Relaxed structures from a DFT study of W on C's site at the 30° Shockley partial in C (Fd-3m)

They can include metastable forms and reference structures, such as a clean host or a free molecule. Learned potentials proposed many of the starting structures, and made any amorphous part.

The defect in the dipole's cell (C575W, charge -1, net moment 1 μB), relaxed in r2SCAN:
576
Lattice="13.4648 -12.3769 0.6472 12.7765 12.3769 -0.4994 0 0 10.0687" pbc="T T T"
C 7.867 5.895 -0.175
C 10.815 3.848 -0.057
C 16.617 4.388 -0.08
C 12.26 5.907 -0.052
C 16.61 5.916 -0.088
C 9.338 6.42 -0.105
C 18.055 6.433 -0.131
C 9.357 7.973 -0.082
C 9.402 1.778 -0.025
C 13.77 1.802 0.007
C 10.848 2.307 -0.019
C 15.205 2.326 -0.017
C 15.178 3.864 -0.047
C 12.268 4.366 -0.045
C 13.714 6.422 -0.049
C 13.726 7.961 -0.033
C 10.834 8.484 -0.035
C 15.175 8.471 -0.043
C 10.894 10.03 0.02
C 15.2 10.01 -0.006
C 12.352 10.544 0.039
C 8.116 -0.295 0.132
C 12.392 -0.262 0.081
C 9.507 0.234 0.074
C 8.141 -1.856 0.204
C 6.737 -3.943 0.31
C 6.736 -2.457 0.302
W 19.947 -2.13 0.333
C 5.281 -4.429 0.373
C 19.861 -4.059 0.368
C 3.856 -1.861 0.468
C 3.888 -0.283 0.56
C 2.508 0.249 0.625
C 21.748 -1.659 0.689
C 2.63 1.813 0.742
C 25.891 -0.262 0.767
C 24.475 0.269 0.805
C 4.13 2.313 0.804
C 21.611 -0.183 0.894
C 4.159 3.856 0.863
C 21.67 2.39 0.994
C 21.681 3.912 1.007
C 5.644 4.349 0.979
C 20.23 1.895 1.113
C 8.611 3.832 1.141
C 18.786 4.413 1.107
C 18.782 5.931 1.104
C 7.14 6.408 1.065
C 6.027 -0.439 1.201
C 7.183 1.74 1.155
C 15.94 1.818 1.244
C 8.64 2.288 1.187
C 17.367 2.353 1.197
C 13.002 3.854 1.223
C 17.347 3.884 1.166
C 10.074 4.359 1.181
C 14.448 4.373 1.212
C 10.069 5.907 1.172
C 14.439 5.909 1.205
C 11.533 6.422 1.203
C 15.886 6.424 1.184
C 11.55 7.966 1.224
C 15.892 7.955 1.195
C 13.011 8.479 1.239
C 14.566 -0.253 1.328
C 18.837 -0.161 1.332
C 11.654 0.25 1.331
C 15.994 0.275 1.3
C 11.591 1.793 1.265
C 13.033 2.314 1.255
C 13.053 10.023 1.285
C 14.503 10.537 1.283
C 11.754 -10.538 1.386
C 13.209 -10.027 1.387
C 13.24 -8.484 1.429
C 14.701 -7.977 1.446
C 11.786 -4.376 1.449
C 13.23 -3.86 1.438
C 13.19 -2.317 1.404
C 10.284 -1.817 1.415
C 14.626 -1.798 1.396
C 10.225 -0.274 1.358
C 7.347 0.2 1.35
C 10.351 -7.958 1.47
C 10.353 -6.427 1.479
C 14.71 -6.432 1.464
C 11.799 -5.913 1.459
C 16.171 -5.925 1.494
C 16.162 -4.374 1.485
C 8.885 -3.884 1.494
C 17.624 -3.856 1.526
C 8.859 -2.347 1.462
C 17.522 -2.294 1.514
C 6.011 -1.911 1.549
C 20.213 0.414 1.477
C 19.118 -6.468 1.622
C 7.456 -5.936 1.558
C 7.45 -4.417 1.554
C 20.61 -4.425 1.697
C 4.56 -3.917 1.656
C 4.576 -2.394 1.672
C 18.864 -1.666 1.725
C 22.105 -3.878 1.811
C 4.74 0.211 1.794
C 22.229 -2.312 1.916
C 1.79 -0.271 1.867
C 0.374 0.259 1.904
C 23.687 -1.825 1.973
C 23.767 -0.246 2.06
C 22.39 0.316 2.125
C 4.866 1.762 2.059
C 22.402 1.871 2.206
C 6.386 2.242 2.304
C 6.387 3.815 2.288
C 20.958 4.425 2.29
C 7.866 5.894 2.35
C 19.5 2.452 2.36
C 19.502 3.938 2.35
C 7.865 4.34 2.364
C 16.62 4.388 2.438
C 16.611 5.917 2.429
C 9.336 6.422 2.415
C 18.057 6.433 2.386
C 9.354 7.978 2.436
C 18.094 0.336 2.542
C 9.394 1.776 2.495
C 13.773 1.802 2.525
C 18.079 1.874 2.466
C 10.844 2.305 2.5
C 15.208 2.325 2.501
C 10.813 3.847 2.461
C 15.179 3.864 2.47
C 12.267 4.366 2.473
C 12.26 5.908 2.466
C 13.715 6.422 2.469
C 13.728 7.963 2.486
C 10.834 8.484 2.49
C 15.18 8.474 2.474
C 15.214 10.015 2.511
C 13.916 -10.55 2.633
C 12.398 -0.261 2.598
C 16.706 -0.229 2.59
C 9.467 0.236 2.605
C 13.829 0.259 2.577
C 10.901 10.031 2.556
C 12.354 10.545 2.571
C 11.056 -10.005 2.675
C 15.388 -10.036 2.656
C 11.074 -8.471 2.709
C 15.424 -8.494 2.705
C 12.522 -7.964 2.699
C 12.527 -6.426 2.713
C 13.979 -5.915 2.717
C 9.616 -4.388 2.74
C 13.965 -4.374 2.708
C 11.054 -3.866 2.708
C 15.413 -3.858 2.721
C 11.02 -2.327 2.675
C 15.351 -2.312 2.694
C 8.118 -1.837 2.726
C 12.452 -1.805 2.652
C 16.77 -1.788 2.705
C 8.024 -0.304 2.66
C 16.898 -7.992 2.754
C 8.183 -6.437 2.792
C 16.909 -6.439 2.772
C 9.627 -5.918 2.75
C 18.382 -5.93 2.839
C 18.379 -4.364 2.821
C 6.717 -3.9 2.831
C 6.702 -2.355 2.823
C 5.279 -4.42 2.89
C 19.859 -3.847 2.892
C 19.852 -2.272 2.899
C 3.891 -1.86 2.983
C 21.431 -1.768 3.124
C 3.993 -0.303 3.065
C 2.556 0.245 3.125
C 20.271 0.427 3.168
C 25.883 -0.261 3.301
C 21.595 -0.213 3.327
C 24.465 0.273 3.338
C 2.642 1.81 3.254
C 4.136 2.307 3.316
C 4.165 3.858 3.377
C 20.255 1.903 3.534
C 21.679 2.402 3.493
C 21.686 3.918 3.521
C 5.646 4.353 3.493
C 18.786 4.416 3.634
C 18.782 5.934 3.628
C 7.126 6.436 3.564
C 7.161 1.733 3.681
C 8.633 2.282 3.707
C 17.364 2.36 3.724
C 8.607 3.829 3.659
C 13.002 3.854 3.739
C 17.344 3.89 3.692
C 10.072 4.358 3.698
C 14.447 4.373 3.729
C 10.067 5.907 3.689
C 14.439 5.909 3.721
C 11.532 6.421 3.721
C 15.885 6.425 3.701
C 11.548 7.964 3.742
C 15.891 7.954 3.713
C 18.96 -0.194 3.764
C 11.656 0.25 3.839
C 15.987 0.274 3.83
C 11.592 1.793 3.779
C 15.938 1.82 3.769
C 13.033 2.314 3.771
C 13.012 8.478 3.757
C 13.056 10.022 3.802
C 14.508 10.537 3.799
C 11.753 -10.537 3.91
C 13.209 -10.025 3.909
C 13.24 -8.483 3.948
C 13.183 -2.318 3.927
C 10.285 -1.818 3.927
C 14.615 -1.799 3.921
C 10.231 -0.274 3.865
C 14.56 -0.252 3.856
C 7.271 0.198 3.935
C 10.352 -7.955 3.986
C 14.702 -7.974 3.964
C 10.354 -6.426 3.996
C 14.711 -6.43 3.981
C 11.799 -5.913 3.977
C 16.175 -5.919 4.012
C 11.784 -4.376 3.967
C 16.163 -4.37 4
C 8.886 -3.884 4.005
C 13.227 -3.86 3.957
C 17.63 -3.847 4.039
C 8.861 -2.347 3.974
C 17.589 -2.296 3.995
C 19.08 -1.747 4.036
C 19.119 -6.456 4.135
C 7.456 -5.936 4.067
C 7.451 -4.418 4.061
C 20.598 -4.37 4.204
C 4.556 -3.92 4.178
C 4.567 -2.401 4.208
C 5.986 -1.907 4.16
C 22.082 -3.868 4.326
C 22.118 -2.311 4.396
C 1.802 -0.272 4.374
C 4.661 0.218 4.377
C 0.384 0.259 4.411
C 23.62 -1.814 4.459
C 5.972 -0.436 4.524
C 23.7 -0.248 4.582
C 22.256 0.3 4.64
C 4.845 1.772 4.587
C 22.356 1.857 4.719
C 6.379 2.255 4.823
C 6.383 3.822 4.804
C 20.961 4.418 4.806
C 19.534 2.355 4.869
C 19.52 3.898 4.862
C 7.861 4.347 4.874
C 7.859 5.911 4.858
C 16.609 5.92 4.946
C 9.331 6.427 4.928
C 18.055 6.435 4.903
C 18.206 0.309 5.029
C 9.403 1.775 5.008
C 13.768 1.803 5.042
C 18.111 1.845 4.964
C 10.847 2.306 5.015
C 15.202 2.328 5.018
C 10.815 3.847 4.977
C 15.176 3.866 4.987
C 12.268 4.366 4.989
C 16.615 4.394 4.954
C 12.26 5.907 4.982
C 13.714 6.421 4.986
C 9.343 7.982 4.95
C 13.726 7.96 5.002
C 10.823 8.486 4.999
C 15.176 8.471 4.992
C 15.204 10.01 5.029
C 13.921 -10.55 5.147
C 12.389 -0.261 5.115
C 16.757 -0.238 5.085
C 9.507 0.233 5.108
C 13.818 0.26 5.094
C 10.865 10.031 5.054
C 12.341 10.546 5.074
C 11.038 -10.017 5.193
C 15.391 -10.037 5.171
C 11.066 -8.477 5.227
C 15.426 -8.494 5.22
C 12.519 -7.967 5.217
C 12.526 -6.428 5.23
C 13.98 -5.915 5.234
C 13.966 -4.373 5.224
C 11.05 -3.866 5.225
C 15.419 -3.857 5.235
C 11.014 -2.326 5.193
C 15.376 -2.311 5.193
C 8.141 -1.856 5.239
C 12.444 -1.806 5.169
C 16.829 -1.785 5.198
C 8.116 -0.296 5.166
C 16.9 -7.991 5.27
C 8.18 -6.435 5.31
C 16.911 -6.438 5.288
C 9.625 -5.918 5.268
C 9.612 -4.387 5.258
C 18.378 -4.362 5.338
C 6.737 -3.942 5.345
C 6.736 -2.456 5.336
C 18.383 -5.928 5.356
C 5.282 -4.428 5.407
C 19.854 -3.832 5.409
C 19.846 -2.249 5.382
C 3.858 -1.861 5.503
C 3.889 -0.283 5.595
C 21.38 -1.769 5.651
C 2.51 0.25 5.659
C 25.885 -0.262 5.802
C 24.463 0.267 5.84
C 2.632 1.815 5.777
C 4.131 2.315 5.838
C 21.506 -0.216 5.911
C 4.161 3.861 5.897
C 21.667 2.391 6.026
C 21.681 3.914 6.041
C 5.644 4.353 6.01
C 20.228 1.911 6.142
C 18.785 4.417 6.139
C 18.782 5.934 6.138
C 7.124 6.435 6.077
C 6.028 -0.439 6.235
C 7.183 1.739 6.187
C 8.641 2.286 6.218
C 17.365 2.362 6.222
C 8.611 3.829 6.169
C 17.344 3.891 6.195
C 10.073 4.359 6.211
C 14.447 4.374 6.247
C 10.067 5.907 6.202
C 14.439 5.91 6.239
C 11.532 6.421 6.234
C 15.886 6.426 6.218
C 15.893 7.956 6.229
C 18.88 -0.189 6.327
C 15.991 0.275 6.327
C 11.59 1.793 6.299
C 15.938 1.821 6.272
C 13.032 2.314 6.289
C 13.002 3.855 6.257
C 11.546 7.966 6.255
C 13.01 8.479 6.27
C 13.052 10.023 6.312
C 14.504 10.537 6.313
C 11.751 -10.541 6.421
C 13.208 -10.027 6.422
C 13.186 -2.318 6.435
C 14.621 -1.799 6.423
C 10.224 -0.275 6.393
C 14.563 -0.252 6.357
C 7.347 0.199 6.384
C 11.652 0.251 6.365
C 13.239 -8.485 6.464
C 10.35 -7.958 6.504
C 14.702 -7.975 6.48
C 10.352 -6.427 6.513
C 14.711 -6.431 6.497
C 11.798 -5.914 6.493
C 16.174 -5.92 6.528
C 11.784 -4.376 6.483
C 16.162 -4.371 6.516
C 8.885 -3.883 6.529
C 13.227 -3.86 6.472
C 8.859 -2.347 6.497
C 17.582 -2.296 6.497
C 10.283 -1.818 6.45
C 19.049 -1.746 6.504
C 20.209 0.44 6.492
C 7.455 -5.934 6.592
C 7.45 -4.416 6.589
C 17.625 -3.849 6.554
C 6.011 -1.911 6.584
C 19.118 -6.457 6.652
C 20.592 -4.369 6.722
C 4.56 -3.916 6.691
C 4.577 -2.394 6.706
C 22.079 -3.871 6.845
C 4.74 0.211 6.828
C 22.111 -2.323 6.914
C 1.79 -0.271 6.898
C 0.373 0.259 6.935
C 23.622 -1.821 6.966
C 23.741 -0.254 7.081
C 22.354 0.278 7.145
C 4.866 1.761 7.092
C 22.388 1.856 7.231
C 6.386 2.241 7.335
C 6.386 3.813 7.317
C 20.957 4.427 7.323
C 19.498 2.458 7.387
C 19.5 3.942 7.383
C 7.866 4.335 7.382
C 7.867 5.884 7.364
C 9.335 6.419 7.441
C 18.057 6.433 7.421
C 18.087 0.344 7.522
C 9.394 1.776 7.529
C 18.076 1.876 7.468
C 10.844 2.305 7.534
C 15.207 2.326 7.533
C 10.813 3.847 7.494
C 15.179 3.864 7.503
C 12.267 4.366 7.506
C 16.619 4.389 7.47
C 12.259 5.908 7.498
C 16.611 5.918 7.463
C 13.714 6.423 7.502
C 9.35 7.975 7.467
C 13.727 7.963 7.518
C 10.83 8.483 7.513
C 15.18 8.474 7.507
C 15.214 10.015 7.543
C 12.398 -0.261 7.631
C 16.704 -0.225 7.601
C 9.467 0.236 7.639
C 13.828 0.26 7.609
C 13.772 1.803 7.558
C 10.89 10.031 7.557
C 12.349 10.544 7.582
C 13.916 -10.55 7.665
C 11.048 -10.014 7.706
C 15.387 -10.037 7.689
C 11.069 -8.475 7.742
C 15.424 -8.494 7.739
C 12.52 -7.966 7.733
C 12.526 -6.427 7.747
C 13.965 -4.374 7.74
C 11.054 -3.866 7.742
C 15.414 -3.857 7.749
C 11.02 -2.326 7.709
C 15.359 -2.31 7.697
C 12.452 -1.805 7.684
C 16.785 -1.783 7.696
C 8.024 -0.304 7.694
C 16.898 -7.992 7.788
C 8.183 -6.436 7.827
C 16.909 -6.44 7.806
C 9.627 -5.918 7.785
C 13.979 -5.916 7.75
C 9.616 -4.388 7.775
C 8.118 -1.837 7.761
C 18.38 -5.932 7.872
C 5.279 -4.42 7.925
C 18.375 -4.366 7.855
C 6.717 -3.9 7.866
C 19.844 -3.843 7.926
C 6.702 -2.355 7.858
C 19.81 -2.254 7.861
C 3.891 -1.86 8.017
C 3.993 -0.303 8.099
C 21.396 -1.764 8.184
C 2.555 0.244 8.158
C 20.252 0.433 8.189
C 25.881 -0.262 8.324
C 2.641 1.808 8.287
C 4.134 2.305 8.35
C 21.57 -0.222 8.372
C 24.462 0.271 8.361
C 4.162 3.852 8.41
C 21.675 2.399 8.522
C 5.644 4.346 8.524
C 20.248 1.902 8.565
C 21.684 3.917 8.552
C 7.142 6.393 8.572
C 18.894 -0.15 8.711
C 7.161 1.733 8.715
C 8.633 2.282 8.739
C 17.364 2.355 8.747
C 8.607 3.829 8.69
C 17.345 3.886 8.722
C 10.072 4.357 8.73
C 18.785 4.414 8.668
C 10.068 5.905 8.721
C 18.782 5.932 8.663
C 15.885 6.424 8.735
C 15.89 7.953 8.747
C 18.91 -1.633 8.832
C 11.593 1.794 8.814
C 15.938 1.819 8.797
C 13.034 2.314 8.806
C 13.002 3.854 8.774
C 14.448 4.373 8.763
C 14.438 5.909 8.755
C 11.532 6.421 8.752
C 11.549 7.965 8.772
C 13.011 8.478 8.787
C 13.053 10.022 8.827
C 14.506 10.536 8.828
C 11.751 -10.539 8.939
C 13.207 -10.026 8.94
C 14.626 -1.798 8.944
C 10.232 -0.273 8.9
C 14.562 -0.252 8.884
C 11.657 0.251 8.873
C 15.987 0.275 8.855
C 13.239 -8.484 8.981
C 10.351 -7.956 9.019
C 14.7 -7.975 8.997
C 10.354 -6.426 9.03
C 14.71 -6.431 9.014
C 11.799 -5.913 9.01
C 16.173 -5.922 9.045
C 11.786 -4.376 9.001
C 16.164 -4.369 9.032
C 8.886 -3.884 9.04
C 13.23 -3.86 8.99
C 8.861 -2.347 9.008
C 13.19 -2.317 8.955
C 17.545 -2.274 8.974
C 10.286 -1.817 8.961
C 7.27 0.198 8.969
C 7.456 -5.936 9.102
C 7.451 -4.418 9.096
C 17.629 -3.846 9.066
C 19.118 -6.472 9.164
C 20.608 -4.446 9.228
C 4.555 -3.92 9.213
C 4.566 -2.401 9.242
C 5.985 -1.907 9.194
C 22.099 -3.885 9.367
C 22.203 -2.315 9.434
C 1.801 -0.273 9.405
C 4.66 0.217 9.412
C 0.383 0.258 9.442
C 23.666 -1.819 9.461
C 5.971 -0.436 9.558
C 23.719 -0.245 9.601
C 4.844 1.771 9.622
C 22.28 0.319 9.668
C 22.363 1.865 9.745
C 6.383 3.819 9.839
C 20.96 4.415 9.84
C 6.379 2.254 9.858
C 19.532 2.345 9.905
C 19.52 3.893 9.898
C 7.864 4.342 9.91
C 18.104 1.843 9.997
C 16.747 -0.234 10.117
C 13.822 0.258 10.129
C 18.179 0.319 10.052
C 13.919 -10.552 10.179
C 11.04 -10.013 10.224
C 15.388 -10.041 10.204
C 11.018 -2.326 10.227
C 15.375 -2.308 10.227
C 12.45 -1.805 10.203
C 16.815 -1.776 10.226
C 11.067 -8.476 10.26
C 15.422 -8.5 10.254
C 12.52 -7.967 10.25
C 16.892 -8.002 10.303
C 16.901 -6.457 10.322
C 8.18 -6.437 10.344
C 12.527 -6.427 10.264
C 9.625 -5.919 10.302
C 13.98 -5.915 10.268
C 9.613 -4.387 10.292
C 13.968 -4.372 10.258
C 11.052 -3.866 10.259
C 15.421 -3.855 10.269
C 18.36 -5.958 10.387
C 18.369 -4.409 10.372
